KCaSn2O6 (potassium calcium tin oxide) (No. 65)
functional: DFT-LDA
remark: doubtful: it includes the strain energy of another functional's geometry
ΔHf: -2.04 eV per atom

intermetallic Mg2Au2Ga (No. 71)
functional: BEEF-vdW
ΔHf: -0.37 eV per atom

rutile SnO2 (P42/mnm)
functional: SevenNet-0 (machine-learned potential)
ΔHf: -1.69 eV per atom
measured: formation enthalpy = -138.8 kcal/mol (rutile)

strontium pyrotantalate (No. 12)
functional: DFT (PBEsol)
ΔHf: -3.04 eV per atom

intermetallic Ni2PdAgIn2 (No. 38)
functional: RPA@r²SCAN
ΔHf: -0.05 eV per atom

intermetallic Sc3RuRh2Ga3 (No. 189)
functional: DFT (PBEsol)
ΔHf: -0.78 eV per atom

AuHg2AlS4 (I-42m)
functional: DFT-LDA
remark: doubtful: it includes the strain energy of another functional's geometry
ΔHf: -0.47 eV per atom

intermetallic VNbCo6 (No. 187)
functional: PET-OMat-S (machine-learned potential)
ΔHf: -0.16 eV per atom

intermetallic MnPt5Zn4 (No. 123)
functional: hybrid DFT (HSE06)
ΔHf: -0.74 eV per atom

Al2Ga2STe5 (No. 8)
functional: DFT-LDA
remark: doubtful: it includes the strain energy of another functional's geometry
ΔHf: -0.41 eV per atom

Cs2TiCl4IBr (No. 107)
functional: DFT (r2SCAN)
ΔHf: -1.98 eV per atom

A15 Nb3Pt
functional: r²SCAN+rVV10
ΔHf: -0.46 eV per atom

TiNb3CN3 (P3m1)
functional: hybrid DFT (HSE06)
remark: doubtful: it includes the strain energy of another functional's geometry
ΔHf: -1.13 eV per atom

intermetallic Ni6Au2SnPb11 (No. 6)
functional: DFT (r2SCAN)
ΔHf: 0.04 eV per atom

CaCo2Si2 (calcium cobalt silicide) (No. 139)
functional: RPA@r²SCAN
ΔHf: -0.49 eV per atom

intermetallic Pd3Cu2 (No. 166)
functional: MACE-MPA-0 (machine-learned potential)
ΔHf: -0.04 eV per atom

YIn2AlSb4 (yttrium indium aluminum antimonide) (No. 139)
functional: DFT (r2SCAN)
ΔHf: -0.27 eV per atom

TaVPt8 (Cmmm)
functional: DFT (r2SCAN)
ΔHf: -0.37 eV per atom

GeWS2Se2 (No. 12)
functional: rVV10
ΔHf: -0.34 eV per atom

Pb3Ni2Se5 (Cmmm)
functional: r²SCAN+rVV10
ΔHf: -0.28 eV per atom

intermetallic Sc4PtAg2Ga (No. 166)
functional: DFT (r2SCAN)
ΔHf: -0.68 eV per atom

MgSnTe2 (magnesium tin telluride) (No. 129)
functional: DFT-LDA
remark: doubtful: it includes the strain energy of another functional's geometry
ΔHf: -0.56 eV per atom

intermetallic Nb5Ir (No. 12)
functional: rev-vdW-DF2
remark: doubtful: it includes the strain energy of another functional's geometry
ΔHf: -0.27 eV per atom

TiMo3Si2C6 (P3m1)
functional: vdW-DF-cx
remark: doubtful: it includes the strain energy of another functional's geometry
ΔHf: 0.21 eV per atom